Crystal & Symmetry & Case & Functional & Remark & Result \\
\hline
LaF3(0001) & - & reaction La(SCH3)2* + F* + CH3SH(g) → La(SCH3)3* + HF(g) at a top La atom (originally bonded to 9 F), 1.33 nm² cell & r²SCAN+rVV10 & not checked against measurements & reaction energy of the ligand's uptake 0.78 eV \\
amorphous gallium-zinc oxide (2:1 Ga:Zn) & - & O atom (bonded to 2 Ga and 1 Zn; 2.07 Å from the defect) at interstitial H (charge +1; as a hydroxyl; nearest metals Ga at 2.5 Å, Ga at 2.6 Å, Ga at 2.7 Å, Zn at 2.9 Å and Ga at 2.9 Å) & r²SCAN & not checked against measurements; a learned potential made the glass; includes a lasting rearrangement of the glass; without the cell's charged background, about 0.2 eV higher per unit of positive charge; with the core hole its sign may differ & initial-state O 1s binding-energy shift (relative to its element's mean in the defect-free film) 0.22 eV; initial-state O 1s binding-energy shift (relative to the same atom without the defect) 0.19 eV \\
Os & P63/mmc & Li migration by the vacancy mechanism, on Os's site, paired with a vacancy of Os & PBEsol on r²SCAN geometries & not checked against measurements & migration barrier (in all three dimensions) 2.82 eV; top of the highest hop in which the guest moves (above the lowest guest-vacancy pair) 0.78 eV; solute-vacancy binding energy (positive if they attract) 0.22 eV \\
chlorinated HfO2(-111) (monoclinic) with 2.3 terminal Cl and 6.9 bridging Cl per square nanometre & - & one impact of a neutral 50 eV Ar atom, incident along the normal, aimed at a point 0.1 Å from the middle of the widest gap between the top atoms, on a line that passes 0.14 Å from O 0.6 Å below the top and 1.89 Å from Hf 0.1 Å below the top, slab at 0 K & PBEsol on r²SCAN geometries & not checked against measurements; the slab is thin for this impact; one trajectory, not a mean & lasting energy change (of the relaxed slab holding the Ar and whatever left it, at rest, over the untouched slab and the free projectile) 5.92 eV \\
the reaction Ti(CH3)* → Ti* + CH3* on Si/Ti-terminated Ti5Si3(0001) & - & - & harmonic transition-state theory on RPBE//rev-vdW-DF2 & the program warned about an electronic state & log10 of the forward rate constant in s⁻¹ (200 °C) 4.9; log10 of the forward rate constant in s⁻¹ (300 °C) 6.3; log10 of the forward rate constant in s⁻¹ (400 °C) 7.2; log10 of the backward rate constant in s⁻¹ (300 °C, per site at unit coverages) 4.1 \\
homogeneous gas reaction in which IrCl(CO)3 and SiH2I2 swap ligands to yield IrI(CO)3 and SiH2ClI & - & - & transition-state theory with Eckart tunneling on r²SCAN-D4//ωB97X-D3(BJ) & not checked against measurements & log10 of the rate constant in cm³ molecule⁻¹ s⁻¹ (100 °C, high-pressure limit) -22.3; log10 of the rate constant in cm³ molecule⁻¹ s⁻¹ (200 °C, high-pressure limit) -20.9; log10 of the rate constant in cm³ molecule⁻¹ s⁻¹ (300 °C, high-pressure limit) -20.0; log10 of the rate constant in cm³ molecule⁻¹ s⁻¹ (400 °C, high-pressure limit) -19.3 \\
V_N–2H complex near the Al2O3/GaN(0001) interface & - & 6.2 Å into the GaN from interface 2, the N face, (000-1), of GaN against Al2O3 & HISS & one site in one model; a metastable level in HSE06; the passivant doesn't stay bonded at the defect; the same calculation in HSE06 missed its lab check & transition level above valence band of GaN (+3/+2) 2.13 eV \\
BN & #216 & complex of a carbon-on-boron substitution and a carbon-on-boron substitution, charge -1, spin 1/2, about C1 symmetry, nucleus: B with 4 N at 1.55 to 1.59 Å, 2.61 Å from the atom with the most spin & DD-PBE0 on HSE06 geometries & this charge is never the stable one & isotropic ¹¹B hyperfine coupling a 26.2 MHz; axial ¹¹B hyperfine coupling b (A∥ = a + 2b) 2.69 MHz; quadrupole coupling eQVzz/h of ¹¹B 0.59 MHz; net spin on the atom (in its Voronoi cell) 0.022 electrons \\